| Formula | Symmetry | Case | Functional | Remark | Result |
|---|---|---|---|---|---|
| Ir3PtGe4 | Pm, monoclinic | Al substitutional on Ge (AlGe) (next to 4 Ir and 2 Pt), 1 out of 16 | SevenNet-0 (machine-learned potential) | doubtful: it relaxed to a cell whose proportions differ from the given one's by over 8% | substitutional energy -0.8 eV |
| SrAg2AlSe4(0 0 1) surface | I222, orthorhombic | 3.9 Å thin film | GGA-PBEsol | - | electron work function 5.5 eV |
| PdNb2S2Se4 | C2/m, monoclinic | atomically thin sheet, 2 layers thick | rVV10 | - | electronic density of states near the Fermi level (within about 0.2 eV) 0.183 states/eV per atom |
| tetragonal SrTiO3 | I4/mcm | Y substituting for Ti, 1 in 8 | r²SCAN | - | substitutional energy 3.1 eV |